{"compound": "Cu5Ge", "space_group": "Cmmm, #65", "system": "(100) surface plane, 5.5 Å film", "method": "DFT (r2SCAN)", "workfunction [eV]": 4.65}
{"compound": "HfPd2P2", "space_group": "P-3m1, #164", "system": "(11-20) surface plane, 7.8 Å film", "method": "hybrid DFT (HSE06)", "workfunction [eV]": 4.86}
{"compound": "CaMgS2", "system": "thin film exposing the (001) face, about 8 Å thick (on the ordered crystal's own axes), with Cu for the outermost Mg", "method": "DFT (PBEsol)", "workfunction [eV]": 4.77}
{"compound": "CoPt", "system": "(10-10) film, about 9 Å thick, with Pd for the outermost Pt", "method": "HSE03", "workfunction [eV]": 4.93}
{"compound": "TaNb2Si2", "space_group": "P4/mbm, #127", "system": "(100) surface plane, 13.4 Å film", "method": "MS-B86bl", "workfunction [eV]": 4.11}
{"compound": "Zr3NO", "space_group": "R-3", "system": "(0001) surface, 10.4 Å film", "method": "SOGGA", "workfunction [eV]": 4.10}
{"compound": "MgScAu2", "system": "thin film exposing the (110) face, about 9 Å thick, with Ag for the outermost Au", "method": "DFT (PBEsol)", "workfunction [eV]": 3.82}
{"compound": "Pd6Al5", "space_group": "Immm, #71", "system": "(001) surface plane, 12.9 Å film", "method": "hybrid DFT (HSE06)", "workfunction [eV]": 4.83}
{"compound": "MnSnSe4", "space_group": "C2/m, #12", "system": "two-dimensional crystal, 2 layers", "method": "rVV10", "workfunction [eV]": 5.70}
{"compound": "Y3Sb2Se", "space_group": "P-3m1, #164", "system": "(11-20) surface plane, 6.4 Å film", "method": "HISS+SOC", "workfunction [eV]": 3.49}
{"compound": "NiCu5", "space_group": "P-3m1, #164", "system": "(11-20) surface plane, 3.8 Å film", "method": "HSE12s", "remark": "doubtful", "workfunction [eV]": 4.25}
{"compound": "MgAgSn", "space_group": "F-43m", "system": "(110) surface, 4.6 Å film", "method": "DFT (r2SCAN)", "workfunction [eV]": 4.22}
{"compound": "Zr4SnC2Se", "space_group": "P-6m2, #187", "system": "(11-20) surface plane, 8.5 Å film", "method": "DFT (r2SCAN)", "workfunction [eV]": 3.45}
{"compound": "Ta2NbAsP2", "system": "thin film exposing the (010) face, about 15 Å thick ({10-10} on the underlying hexagonal axes), with V for the outermost Ta", "method": "DFT (r2SCAN)", "remark": "doubtful", "workfunction [eV]": 4.44}
{"compound": "YWB4", "space_group": "Pbam, #55", "system": "(010) surface plane, 11.6 Å film", "method": "N12-SX", "remark": "doubtful: the k-mesh, or the interpolation on it, may be too coarse", "workfunction [eV]": 4.32}
{"compound": "BaVS3", "space_group": "Cmc21", "system": "(110) surface, 5.7 Å film", "method": "DFT (PBEsol)", "workfunction [eV]": 3.41}